{"compound": "chalcopyrite beryllium silicon nitride", "system": "(110) biaxial strain, ε = +1%", "method": "HSE06+BSE", "n_BSE(589 nm)": 2.182}